Computed values

Within r2SCAN+rVV10, the reaction O-H* + O-SiMe2Cl* → (O)2SiMe2* + HCl (later ligand exchange; following O-H* + SiMe2Cl2 → O-SiMe2Cl* + HCl; the grafted Si is bonded to one O of the surface) on amorphous SiO<sub>2</sub> with 4.1 OH/nm² (1.45 nm² cell) (remark: one patch of a glass that a learned potential made) is found to have an E<sub>ZPE</sub>(TS) − E<sub>ZPE</sub>(initial state) of 0.00 eV and a zero-point correction to ΔE<sub>rxn</sub>, to the separated products of -0.11 eV.